Computed values

isolated neutral C–Ne atom pair, lowest-energy state found, separate α and β spatial orbitals | scalar-relativistic r2SCAN | difference between the numbers of majority- and minority-spin electrons at 0.07 Å: 2 | difference between the numbers of majority- and minority-spin electrons at 0.1 Å: 2 | difference between the numbers of majority- and minority-spin electrons at 0.125 Å: 2 | difference between the numbers of majority- and minority-spin electrons at 0.15 Å: 2 | difference between the numbers of majority- and minority-spin electrons at 0.2 Å: 2 | difference between the numbers of majority- and minority-spin electrons at 0.3 Å: 2
CH3I adsorbed on Si-terminated hexagonal MoSi2(10-11) | rev-vdW-DF2 | longest C–H bond in the adsorbed species: 1.10 Å | C–I bond length in the adsorbate: 2.15 Å
SiH₄* + Cl* → SiH₃* + HCl* over Rh(111) at an Cl precoverage of 6.0 per nm², 1.01 nm² surface supercell | optB88-vdW//rev-vdW-DF2 (remark: the same calculation in rev-vdW-DF2 missed its lab check on clean surfaces' barriers; a bond is so stretched that an adsorbate may be little more than its pieces; an adsorbed state may be short-lived) | reverse barrier height, Eb,rev, from products at infinite separation on the surface: 0.69 eV
bixbyite In2O3 (space group Ia-3), interstitial O, net spin 1 μB at charge -1 and 0 μB at charge -2 | r2SCAN + one-dimensional multiphonon theory with HSE06 coupling (remark: one charge is never the lowest (negative U); the host also self-traps holes; from an extrapolated curve; other routes probably dominate; such values missed their lab check badly, and real capture can be far faster) | direct NMP hole capture cross section, 300 K, charge state -2: 1.7e-15 cm²